We ran r2SCAN on Sr4SnRuO8 (space group P4/mmm) and found that its total magnetic moment per atom is 0.15 Bohr magnetons per atom.
We ran r2SCAN+U on Mg3Fe3(PO4)4 (space group P1) and found that its total magnetic moment per atom is 0.15 Bohr magnetons per atom.
When Li5UO6 (space group C2/m) is calculated with r2SCAN, the total magnetic moment per atom is 0.08 Bohr magnetons per atom.
When Sr6Sb2AsS (space group P2_1/c) is calculated with r2SCAN+rVV10, the total magnetic moment per atom is 0.10 Bohr magnetons per atom.
When BaSrCo2O6 (space group P-6m2) is calculated with r2SCAN+U, the total magnetic moment per atom is 0.20 Bohr magnetons per atom.
When La4ZrZn5 (space group P4/mmm) is calculated with r2SCAN, the total magnetic moment per atom is 0.00 Bohr magnetons per atom.
When Ac2MgMoO6 (space group P-1) is calculated with r2SCAN+U, the total magnetic moment per atom is 0.00 Bohr magnetons per atom.
When Cs3Ag2PuCl9 (space group P-3m1) is calculated with r2SCAN+U, the total magnetic moment per atom is 0.27 Bohr magnetons per atom.